{"formula": "PbSnSeTe", "sg": "Pmm2, #25", "xc": "PBEsol+SOC", "remark": "doubtful: it includes the strain energy of another functional's geometry", "formation energy [eV/atom]": -0.36}